Computed values

Crystal	Space group	Theory	Result
barium vanadium oxide Ba2V2O7	C2/m	r²SCAN	field gradient Vzz (Ba) 11.2 ×10²¹ V/m²; field gradient's asymmetry (Ba) 0.76; quadrupole coupling size (Ba) 63.7 MHz; highest NQR line (Ba) 34.8 MHz; field gradient Vzz (V) 2.81 ×10²¹ V/m²; field gradient's asymmetry (V) 0.10
bismuth aluminum chromium oxide Bi2AlCrO6	R3	r2SCAN+U	shear modulus 75.8 GPa; Young's modulus 192 GPa; Poisson ratio 0.27; density 8.52 g/cm³; hydrostatic bulk modulus 133 GPa; universal anisotropy index 0.45